Computed values

When the recoil ejection of F from the surface of rearranged form of amorphous SiO2 with OH, then modified (added HF: 0.7 per nm²) (F coordinated to 1 Si of the surface and sitting 1.47 Å below the top atom, one run after a 9.178 eV kick straight out along the normal, lateral cell area 1.45 nm², 0 K) is calculated with r²SCAN molecular dynamics (remark: a learned potential made the glass), the largest force drawing F back toward the surface is 4.35 eV/Å, the vertical rise Δz of F at maximum force is 0.62 Å, the polar ejection angle θ as the F clears the surface is 21 deg, the E_kin,∥(F) on clearing the surface is 0.25 eV, the slab KE as F clears the surface is 0.33 eV and the max. displacement in the slab as the F gets clear is 0.45 Å.